DFT results

PBEsol predicts that neutral antisite As on the Ga sublattice (next to 1 As and 3 Sb) in Ga3In3AsSb5 [Cm] (36-atom supercell) has a N(E) within ~0.4 eV of EF of 0.126 states/eV per atom.

HSE06 gives a substitutional Cu impurity at the Ge site in Ga3CoSc3Ge2 [P31m] (1 in every 6 substituted) a N(E) within ~0.4 eV of EF of 0.217 states/eV per atom.